Formula & Space group & System & Functional & Remark & Result \\
\hline
ZnInGaO4 & R3m & La on Zn's site, ordered model, charge +1, no free-carrier scattering, 1e20 defects/cm³ & r2SCAN + T-matrix and Boltzmann transport & this method missed its lab check on dopants that give free carriers; the defect's scattering is probably a little low; the real, disordered material conducts heat much less well & lattice thermal conductivity at 300 K (perpendicular to c) 15.8 W/(m K); lattice thermal conductivity at 300 K (along c) 11.3 W/(m K) \\
3C-SiC & F-43m & interstitial Fe, neutral, 2 unpaired electrons, 1e20 defects/cm³ & PBEsol (partly with r2SCAN force constants) + T-matrix and Boltzmann transport & the same calculation in r2SCAN missed its lab check; leaves out scattering by the defect's spin or reorientation; may not be converged in the phonon mesh; from a small supercell, whose images affect the defect strongly; the force constants are rough & lattice thermal conductivity at 300 K (free paths limited by boundaries to 20 nm) 26.9 W/(m K); lattice thermal conductivity at 300 K (free paths limited by boundaries to 100 nm) 54.0 W/(m K); lattice thermal conductivity at 300 K (free paths limited by boundaries to 1000 nm) 88.6 W/(m K) \\
C & Fd$\bar{3}$m & $\mathrm{H_{i}}$, neutral, 1 unpaired electron & r2SCAN + T-matrix and Boltzmann transport & this method missed its lab check; leaves out scattering by the defect's spin or reorientation & lattice thermal conductivity at 300 K (1e17 defects/cm³) 2340 W/(m K); lattice thermal conductivity at 300 K (1e18 defects/cm³) 2300 W/(m K); lattice thermal conductivity at 300 K (1e19 defects/cm³) 2000 W/(m K); lattice thermal conductivity at 300 K (1e20 defects/cm³) 1210 W/(m K); lattice thermal conductivity at 300 K (1e21 defects/cm³) 551 W/(m K) \\
monoclinic Ga$_2$O$_3$ & - & $\mathrm{C_{Ga}}$, tetrahedral Ga site, charge +1, C relaxed off the site, no free-carrier scattering, 1e20 defects/cm³, averaged over directions & r2SCAN + T-matrix and Boltzmann transport & this method missed its lab check on dopants that give free carriers; the defect's scattering is probably a little low & lattice thermal conductivity at 300 K (free paths limited by boundaries to 20 nm) 5.15 W/(m K); lattice thermal conductivity at 300 K (free paths limited by boundaries to 100 nm) 8.09 W/(m K); lattice thermal conductivity at 300 K (free paths limited by boundaries to 1000 nm) 12.3 W/(m K) \\
α-Al2O3 & R-3c & P on O's site, charge +5, P relaxed off the site, like an interstitial beside a vacancy, no free-carrier scattering, 1e20 defects/cm³, averaged over directions & r2SCAN + T-matrix and Boltzmann transport & this method missed its lab check on dopants that give free carriers; the defect's scattering is probably a little low & lattice thermal conductivity at 300 K (free paths limited by boundaries to 20 nm) 8.97 W/(m K); lattice thermal conductivity at 300 K (free paths limited by boundaries to 100 nm) 13.1 W/(m K); lattice thermal conductivity at 300 K (free paths limited by boundaries to 1000 nm) 19.1 W/(m K) \\
wurtzite AlN & P6$_3$mc & $\mathrm{W_{Al}}$, charge +3, no free-carrier scattering, averaged over directions & r2SCAN + T-matrix and Boltzmann transport & this method missed its lab check on dopants that give free carriers; the defect's scattering is probably a little low; rough, as it's largely extrapolated to long waves & lattice thermal conductivity at 300 K (1e21 defects/cm³) 23.0 W/(m K) \\
zinc-blende GaAs & - & $\mathrm{F_{i}}$, charge -1, no free-carrier scattering, 1e20 defects/cm³ & HSE06 (partly with r2SCAN force constants) + T-matrix and Boltzmann transport & the same calculation in r2SCAN missed its lab check on dopants that give free carriers; the defect's scattering is probably a little low & lattice thermal conductivity at 300 K (free paths limited by boundaries to 20 nm) 5.75 W/(m K); lattice thermal conductivity at 300 K (free paths limited by boundaries to 100 nm) 11.4 W/(m K); lattice thermal conductivity at 300 K (free paths limited by boundaries to 1000 nm) 18.8 W/(m K) \\